Simulation summary

compound	symmetry	system	theory	result
gold cobalt fluoride AuCoF6	#2	-	HSE12	magnetic moment 0.50 μB/atom
ordered LiBr0.5I0.5 (010) surface	#8	d_slab = 10.8 Å	HLE16	E_vac − E_VBM 7.89 eV
LiSrBi intermetallic	#129	(100) slab, d_slab = 9.6 Å	PBEsol+D3	E_vac − E_VBM 3.30 eV
HfV2O6	C2/m	Sb substituting for V, 1 in 6	EV93	theoretical E_gap (HOMO-LUMO) 0.221 eV